According to r²SCAN with semicore states, a Zn atom (bonded to 5 O at 1.96 to 2.16 Å) in amorphous InGaZnO4 of low density (5.24 g/cm³) (defect-free, quenched sample 2) (remark: such values missed their lab check; a learned potential made the glass) has a ⁶⁷Zn quadrupole coupling C_Q (eQV_zz/h) of 11.7 MHz.